DFT results

## CdAl4O7 (cadmium aluminum oxide) (C2/c, No. 15), (111) slab, outermost layer Cd, subsurface Al, from the bulk band edges
r²SCAN results
ionization potential: 7.88 eV

## BCuSSe (I212121, No. 24), (012) slab, outermost layer S, subsurface Cu2B2Se2, from the bulk band edges
r²SCAN results
ionization potential: 5.27 eV

## Sr3CaRhO6 (strontium calcium rhodium oxide) (R-3c, No. 167), (02-21) slab, outermost layer O, subsurface O, SrCaO (out of SrCaO2) and O, from the bulk band edges
r²SCAN results
ionization potential: 4.26 eV

## CaMg2Ga2N4 (calcium magnesium gallium nitride) (Cm, No. 8), (010) slab, outermost layer CaMg2Ga2N4, subsurface CaMg2Ga2N4, from the bulk band edges
r²SCAN results
ionization potential: 4.78 eV